First-principles data

| Formula | Symmetry | Case | Method | Electronic density of states near the Fermi level (within about 0.4 eV) [states/eV per atom] |
|---|---|---|---|---|
| AgCuAl2 | R3m | - | PBE+D3 | 0.317 |
| lautite (CuAsS) | - | - | LDA | 0.079 |
| TiTaCo₆ | P4/mmm, No. 123 | - | PBE | 1.142 |
| CrB-type ZrSi | - | neutral zirconium vacancy, 24-atom host supercell | PBEsol | 0.382 |